Computed values

Task: estimate the r²SCAN result for the monoclinic CaTiTeO6 (101) surface in P2_1/c.
Answer: surface energy 1.0 J/m2